Q: What does r2SCAN give for the (100) face of orthorhombic Zn<sub>2</sub>ZrGe<sub>2</sub> (zinc zirconium germanide) (space group Cmcm) (7.6 Å thick film)?
A: The mean distance to the closest neighbouring atom is 2.610 Å, the separation of the film's two opposite outermost atomic planes is 6.661 Å and the smallest interatomic separation is 2.488 Å.